Computed values

Calculations on a Ga atom (bonded to 4 O at 1.84 to 1.92 Å) in amorphous InGaZnO$_4$ (a-InGaZnO$_4$) (no defects, quench #8) with r²SCAN with semicore states (remark: such values missed their lab check; a learned potential made the glass) yield a C_Q (e²qQ/h) of ⁷¹Ga of 22.1 MHz.